Computed values

| Crystal | Case | Functional | Remark | Mixing energy relative to isostructural MgI2 and MgBr2 sheets [meV per atom] |
|---|---|---|---|---|
| ordered MgI0.75Br1.25 | freestanding sheet | LDA | doubtful: the cell and its end members may not have kept one structure | 9.575 |
| ordered MgI1.25Br0.75 | freestanding sheet | LDA | doubtful: the cell and its end members may not have kept one structure | 10.31 |